DFT results

reaction of Mo(PF3)6 gas with 6 N2O gas to form solid molybdenum, 6 POF3(g) and 6 N2(g) by r2SCAN+rVV10//rev-vdW-DF2 (remark: this method missed its lab check, putting depositions too far uphill) -> electronic reaction energy -16.88 eV, reaction free energy with each gas at 1 bar (200 °C) -20.76 eV, reaction free energy with each gas at 1 bar (300 °C) -21.48 eV, reaction free energy with each gas at 1 bar (400 °C) -22.20 eV
reaction Cu(acac)2(g) + 4 AlH3(N(CH3)3)(g) → CuAl2(s) + 2 AlH2(acac)(g) + 4 N(CH3)3(g) + 4 H2(g), acac: acetylacetonate by rev-vdW-DF2 (remark: this method missed its lab check, putting depositions too far uphill) -> electronic reaction energy -3.82 eV, reaction free energy with each gas at 1 bar (200 °C) -7.05 eV, reaction free energy with each gas at 1 bar (300 °C) -7.67 eV, reaction free energy with each gas at 1 bar (400 °C) -8.29 eV
reaction RuCp2(g) + CH3OH(g) → Ru(s) + 2 CpH(g) + HCHO(g) by optB88-vdW//rev-vdW-DF2 (remark: this method missed its lab check, putting depositions too far uphill) -> electronic reaction energy 1.08 eV, reaction free energy with each gas at 1 bar (200 °C) 0.04 eV, reaction free energy with each gas at 1 bar (300 °C) -0.14 eV, reaction free energy with each gas at 1 bar (400 °C) -0.32 eV
reaction Ir(C2H4)2(acac)(g) + 7 HCOOH(g) → Ir(s) + 16 CO(g) + 29/2 H2(g), acac: acetylacetonate by optB88-vdW//rev-vdW-DF2 (remark: this method missed its lab check, putting depositions too far uphill) -> electronic reaction energy 18.52 eV, reaction free energy with each gas at 1 bar (200 °C) 0.02 eV, reaction free energy with each gas at 1 bar (300 °C) -3.06 eV, reaction free energy with each gas at 1 bar (400 °C) -6.15 eV
reaction Ti(CH3CH(CH3)O)4(g) + Si2Cl6(g) + H2(g) → TiSi2(s) + 4 CH3C(CH3)O(g) + 6 HCl(g) by RPBE//rev-vdW-DF2 (remark: this method missed its lab check, putting depositions too far uphill) -> electronic reaction energy 8.40 eV, reaction free energy with each gas at 1 bar (200 °C) 2.50 eV, reaction free energy with each gas at 1 bar (300 °C) 1.42 eV, reaction free energy with each gas at 1 bar (400 °C) 0.34 eV
the reaction NbCp(CO)4(g) + 16/3 SiH2Cl2(g) → NbSi2(s) + 10/3 SiHCl3(g) + 5/3 CH3CCH(g) + 4 CO(g) + 5/2 H2(g) + 2/3 HCl(g) by optB88-vdW//rev-vdW-DF2 (remark: this method missed its lab check, putting depositions too far uphill) -> electronic reaction energy 4.85 eV, reaction free energy with each gas at 1 bar (200 °C) 0.83 eV, reaction free energy with each gas at 1 bar (300 °C) 0.06 eV, reaction free energy with each gas at 1 bar (400 °C) -0.71 eV
reaction RhCl(PF3)2(g) + 1/4 CH3OH(g) + 1/8 O2(g) → Rh(s) + 2 PF3(g) + 1/4 CO2(g) + HCl(g) by RPBE//rev-vdW-DF2 (remark: this method missed its lab check, putting depositions too far uphill) -> electronic reaction energy -0.32 eV, reaction free energy with each gas at 1 bar (200 °C) -1.74 eV, reaction free energy with each gas at 1 bar (300 °C) -2.00 eV, reaction free energy with each gas at 1 bar (400 °C) -2.24 eV
reaction Co(EtCp)2(g) + 4 SiH3Cl(g) → CoSi2(s) + 2 cyclo[C(CHCH3)CHCHCHCH](g) + 2 SiCl2(g) + 7 H2(g) by r2SCAN+rVV10//rev-vdW-DF2 (remark: this method missed its lab check, putting depositions too far uphill) -> electronic reaction energy 4.09 eV, reaction free energy with each gas at 1 bar (200 °C) -0.10 eV, reaction free energy with each gas at 1 bar (300 °C) -0.85 eV, reaction free energy with each gas at 1 bar (400 °C) -1.61 eV
reaction 13/3 [Al(CH3)2Cl]2(g) + TiI4(g) → Al3Ti(s) + 13/3 Al(CH3)Cl2(g) + 4/3 AlI3(g) + 13 CH3(g) by optB88-vdW//rev-vdW-DF2 (remark: this method missed its lab check, putting depositions too far uphill) -> electronic reaction energy 29.21 eV, reaction free energy with each gas at 1 bar (200 °C) 18.40 eV, reaction free energy with each gas at 1 bar (300 °C) 16.45 eV, reaction free energy with each gas at 1 bar (400 °C) 14.53 eV
reaction 5 NiAl(s) + Ni(PF3)4(g) → 4 AlF3(s) + 3 Ni2P(s) + AlP(s) by rev-vdW-DF2 (remark: this method missed its lab check, putting depositions too far uphill) -> electronic reaction energy -18.67 eV, reaction free energy with each gas at 1 bar (200 °C) -17.00 eV, reaction free energy with each gas at 1 bar (300 °C) -16.65 eV, reaction free energy with each gas at 1 bar (400 °C) -16.31 eV
the reaction MoH2Cp2(g) + 2 SiCl4(g) + 4 H2(g) → MoSi2(s) + 2 CpH(g) + 8 HCl(g) by r2SCAN+rVV10//rev-vdW-DF2 (remark: this method missed its lab check, putting depositions too far uphill) -> electronic reaction energy 5.16 eV, reaction free energy with each gas at 1 bar (200 °C) 2.82 eV, reaction free energy with each gas at 1 bar (300 °C) 2.32 eV, reaction free energy with each gas at 1 bar (400 °C) 1.82 eV
reaction 2 CoCp2(g) + 9 AlH3(N(CH3)3)(g) → Co2Al9(s) + 9 N(CH3)3(g) + 10 C2H4(g) + 7/2 H2(g) by rev-vdW-DF2 (remark: this method missed its lab check, putting depositions too far uphill) -> electronic reaction energy -4.75 eV, reaction free energy with each gas at 1 bar (200 °C) -11.50 eV, reaction free energy with each gas at 1 bar (300 °C) -13.09 eV, reaction free energy with each gas at 1 bar (400 °C) -14.66 eV
reaction Co(EtCp)2(g) + AlI3(g) + 5 H2(g) → CoAl(s) + 7 C2H4(g) + 3/2 I2(g) by r2SCAN+rVV10//rev-vdW-DF2 (remark: this method missed its lab check, putting depositions too far uphill) -> electronic reaction energy 3.92 eV, reaction free energy with each gas at 1 bar (200 °C) 2.60 eV, reaction free energy with each gas at 1 bar (300 °C) 2.23 eV, reaction free energy with each gas at 1 bar (400 °C) 1.88 eV
reaction TaCl5(g) + 9/2 SiH3CH3(g) → TaSi2(s) + 5/2 SiCl2(g) + 27/4 H2(g) + 9/2 CH3(g) by r2SCAN+rVV10//rev-vdW-DF2 (remark: this method missed its lab check, putting depositions too far uphill) -> electronic reaction energy 11.96 eV, reaction free energy with each gas at 1 bar (200 °C) 6.01 eV, reaction free energy with each gas at 1 bar (300 °C) 4.95 eV, reaction free energy with each gas at 1 bar (400 °C) 3.87 eV
reaction Ni(CH2CHCH2)2(gas) + 2 SiH4(gas) ⟶ NiSi2(solid) + 3 C2H2(gas) + 6 H2(gas) by RPBE//rev-vdW-DF2 (remark: this method missed its lab check, putting depositions too far uphill) -> electronic reaction energy 4.89 eV, reaction free energy with each gas at 1 bar (200 °C) 0.52 eV, reaction free energy with each gas at 1 bar (300 °C) -0.25 eV, reaction free energy with each gas at 1 bar (400 °C) -1.03 eV
the reaction Co(acac)2(g) + 11 H2(g) → Co(s) + 2 CH3CHCH2(g) + 4 CH4(g) + 4 H2O(g), acac: acetylacetonate by RPBE//rev-vdW-DF2 (remark: this method missed its lab check, putting depositions too far uphill) -> electronic reaction energy -6.98 eV, reaction free energy with each gas at 1 bar (200 °C) -5.27 eV, reaction free energy with each gas at 1 bar (300 °C) -5.24 eV, reaction free energy with each gas at 1 bar (400 °C) -5.18 eV
the reaction 5/2 [Al(N(CH3)2)3]2(g) + TiF4(g) → TiAl(s) + 4 AlF(g) + 15/2 HN(CH3)2(g) + 15/2 CH3NCH2(g) by r2SCAN+rVV10//rev-vdW-DF2 (remark: this method missed its lab check, putting depositions too far uphill) -> electronic reaction energy 25.54 eV, reaction free energy with each gas at 1 bar (200 °C) 11.99 eV, reaction free energy with each gas at 1 bar (300 °C) 9.39 eV, reaction free energy with each gas at 1 bar (400 °C) 6.81 eV
reaction 1/4 Ni2Si(s) + SiHCl3(g) → 1/2 NiSi(s) + 3/4 SiCl4(g) + 1/2 H2(g) by RPBE//rev-vdW-DF2 (remark: not checked against measurements) -> electronic reaction energy 0.00 eV, reaction free energy with each gas at 1 bar (200 °C) -0.07 eV, reaction free energy with each gas at 1 bar (300 °C) -0.07 eV, reaction free energy with each gas at 1 bar (400 °C) -0.08 eV
reaction 3 MoBr4(g) + 7/2 SiH2I2(g) → Mo3Si(s) + 5/2 SiBr2(g) + 7 HBr(g) + 7 I(g) by r2SCAN+rVV10//rev-vdW-DF2 (remark: this method missed its lab check, putting depositions too far uphill) -> electronic reaction energy 14.84 eV, reaction free energy with each gas at 1 bar (200 °C) 9.36 eV, reaction free energy with each gas at 1 bar (300 °C) 8.26 eV, reaction free energy with each gas at 1 bar (400 °C) 7.18 eV
reaction 2 Rh(CH2CHCH2)3(g) + 9 AlH3(N(CH3)3)(g) → Rh2Al9(s) + 9 N(CH3)3(g) + 9 C2H4(g) + 21/2 H2(g) by RPBE//rev-vdW-DF2 (remark: this method missed its lab check, putting depositions too far uphill) -> electronic reaction energy -8.42 eV, reaction free energy with each gas at 1 bar (200 °C) -19.96 eV, reaction free energy with each gas at 1 bar (300 °C) -22.27 eV, reaction free energy with each gas at 1 bar (400 °C) -24.57 eV
reaction 1/2 RuSi(s) + SiH3N(CH3)2(g) → 1/4 Ru2Si3(s) + 1/4 Si3N4(s) + 1/2 H2(g) + 2 CH4(g) by rev-vdW-DF2 (remark: not checked against measurements) -> electronic reaction energy -3.24 eV, reaction free energy with each gas at 1 bar (200 °C) -3.90 eV, reaction free energy with each gas at 1 bar (300 °C) -4.04 eV, reaction free energy with each gas at 1 bar (400 °C) -4.17 eV
reaction CoH(PF3)4(g) + 3/2 SiH3Cl(g) → CoSi(s) + 1/2 SiHCl3(g) + 4 PF3(g) + 5/2 H2(g) by optB88-vdW//rev-vdW-DF2 (remark: this method missed its lab check, putting depositions too far uphill) -> electronic reaction energy 0.82 eV, reaction free energy with each gas at 1 bar (200 °C) -2.54 eV, reaction free energy with each gas at 1 bar (300 °C) -3.17 eV, reaction free energy with each gas at 1 bar (400 °C) -3.79 eV
the reaction Ru(dmbd)(CO)3(g) + 6 Al(C2H5)3(g) → RuAl6(s) + dmbd(g) + 9 C2H4(g) + 9 C2H6(g) + 3 CO(g), dmbd: 2,3-dimethylbutadiene by r2SCAN+rVV10//rev-vdW-DF2 (remark: this method missed its lab check, putting depositions too far uphill) -> electronic reaction energy 2.19 eV, reaction free energy with each gas at 1 bar (200 °C) -7.42 eV, reaction free energy with each gas at 1 bar (300 °C) -9.29 eV, reaction free energy with each gas at 1 bar (400 °C) -11.11 eV
reaction Ir(CH2CHCH2)3(g) + Al(CH3)3(g) → IrAl(s) + 6 C2H4(g) by rev-vdW-DF2 (remark: this method missed its lab check, putting depositions too far uphill) -> electronic reaction energy -0.49 eV, reaction free energy with each gas at 1 bar (200 °C) -3.40 eV, reaction free energy with each gas at 1 bar (300 °C) -3.97 eV, reaction free energy with each gas at 1 bar (400 °C) -4.52 eV
reaction 1/2 [RhCl(CO)2]2(g) + 4 SiH2Cl2(g) → RhSi(s) + 3 SiHCl3(g) + 2 CO(g) + 5/2 H2(g) by optB88-vdW//rev-vdW-DF2 (remark: this method missed its lab check, putting depositions too far uphill) -> electronic reaction energy -0.91 eV, reaction free energy with each gas at 1 bar (200 °C) -2.69 eV, reaction free energy with each gas at 1 bar (300 °C) -3.02 eV, reaction free energy with each gas at 1 bar (400 °C) -3.35 eV
the reaction Ta(CH3O)5(g) + 4 [AlCl3]2(g) + 7 H2(g) → Al3Ta(s) + 5 Al(CH3O)Cl2(g) + 14 HCl(g) by optB88-vdW//rev-vdW-DF2 (remark: this method missed its lab check, putting depositions too far uphill) -> electronic reaction energy 18.92 eV, reaction free energy with each gas at 1 bar (200 °C) 13.36 eV, reaction free energy with each gas at 1 bar (300 °C) 12.23 eV, reaction free energy with each gas at 1 bar (400 °C) 11.13 eV
the reaction RuCl2(CO)3(g) + 4 Al(CH3)3(g) → RuAl2(s) + 2 Al(CH3)2Cl(g) + 3 CO(g) + 8 CH3(g) by optB88-vdW//rev-vdW-DF2 (remark: this method missed its lab check, putting depositions too far uphill) -> electronic reaction energy 12.04 eV, reaction free energy with each gas at 1 bar (200 °C) 6.14 eV, reaction free energy with each gas at 1 bar (300 °C) 5.08 eV, reaction free energy with each gas at 1 bar (400 °C) 4.04 eV
reaction Pt(CH2CHCH2)2(g) + SiH4(g) → PtSi(s) + 2 CH3CHCH2(g) + H2(g) by RPBE//rev-vdW-DF2 (remark: this method missed its lab check, putting depositions too far uphill) -> electronic reaction energy -3.00 eV, reaction free energy with each gas at 1 bar (200 °C) -3.66 eV, reaction free energy with each gas at 1 bar (300 °C) -3.82 eV, reaction free energy with each gas at 1 bar (400 °C) -3.97 eV
reaction Ni(acac)2(g) + SiH3CH3(g) → NiSi(s) + 1/2 CH2CCHCCH(g) + 3/2 CH3CCH(g) + 4 CO(g) + 6 H2(g), acac: acetylacetonate by optB88-vdW//rev-vdW-DF2 (remark: this method missed its lab check, putting depositions too far uphill) -> electronic reaction energy 10.24 eV, reaction free energy with each gas at 1 bar (200 °C) 1.98 eV, reaction free energy with each gas at 1 bar (300 °C) 0.55 eV, reaction free energy with each gas at 1 bar (400 °C) -0.88 eV
reaction Ir(acac)3(g) + 9/2 Al(CH3)2Cl(g) → IrAl3(s) + 3/2 AlCl3(g) + 3 CH2CCHCCH(g) + 6 CO(g) + 27/2 H2(g) + 3 CH3(g), acac: acetylacetonate by rev-vdW-DF2 (remark: this method missed its lab check, putting depositions too far uphill) -> electronic reaction energy 26.94 eV, reaction free energy with each gas at 1 bar (200 °C) 9.63 eV, reaction free energy with each gas at 1 bar (300 °C) 6.75 eV, reaction free energy with each gas at 1 bar (400 °C) 3.85 eV
reaction Ru(acac)3(g) + 1/2 Si2H6(g) → RuSi(s) + 3 CH3CHO(g) + 3 C2H4(g) + 3 CO(g), acac: acetylacetonate by RPBE//rev-vdW-DF2 (remark: this method missed its lab check, putting depositions too far uphill) -> electronic reaction energy 2.30 eV, reaction free energy with each gas at 1 bar (200 °C) -4.02 eV, reaction free energy with each gas at 1 bar (300 °C) -5.23 eV, reaction free energy with each gas at 1 bar (400 °C) -6.43 eV